According to HSE12s, a (11-20) film of HgBiAs (about 8 Å thick, with In for the outermost Hg) has a theoretical band-gap energy of 0.0 eV.

According to PBEsol, a neutral germanium-on-tellurium antisite (GeTe) (site 2 of 2) in GaY8Ge3Te4 (R-3m) (supercell size: 32 atoms) has an electronic density of states near the Fermi level (within about 0.4 eV) of 0.504 states/eV per atom.

According to PET-OMAD-S (machine-learned potential), Zn3HgGe2Te8 (C2) has an atomic volume of 30 Å^3/atom.

According to PET-OMat-S (machine-learned potential), Bi2CuAgSr2 (Amm2) has an atomic volume of 30 Å^3/atom.

According to r2SCAN, rhenium replacing niobium (ReNb) in tetragonal NbYO4 (I41/a) (on 1 of 8 sublattice sites) has a total spin moment ms of the cell of 2 Bohr magnetons and a largest on-site spin moment of 0.961 Bohr magnetons.

At the r2SCAN level, sulfur replacing tellurium (STe) (site 1 of 3) in a sheet of Ta2Te3 (on 1 of 18 sublattice sites) shows an a of 3.562 angstrom, a cell length b of 10.27 angstrom, an out-of-plane distance between the outermost atoms of 4.171 angstrom, an average distance from the dopant site to its 4 nearest neighbors of 2.586 angstrom and an areal strain based on area per atom of -0.933 %.

At the r2SCAN level, the (100) surface of Mo5NbTa2 (I4/mmm) (film thickness 4.5 Å) shows a surface energy γ of 2.9 J m-2.

At the r2SCAN level, a neutral hydrogen interstitial defect (H_{i}) in Nb3TiC2N2 (R3m) (supercell size: 32 atoms) shows an electronic density of states near the Fermi level (within about 0.4 eV) of 0.297 states/eV per atom.